We ran r2SCAN+rVV10 on the band of the antisymmetric deformation of CH3 bonded to Si (6 modes per cell) at the reacting site before the step O-SiMe3* + ZnEt2 → O-ZnEt* + SiMe3Et (earlier: SiMe3(NMe2) binds at O-H and loses NMe2 as HNMe2) on α-cristobalite SiO₂(101) slab bearing 4.9 single silanols (≡Si-OH) per square nanometer of surface (cell covering 1.6 square nanometres) (remark: such values missed their lab check in r2SCAN+rVV10) and found that its intensity-weighted band center in the harmonic approximation is 1455 cm^-1 and its ω_harm (D in place of H) is 1049 cm^-1.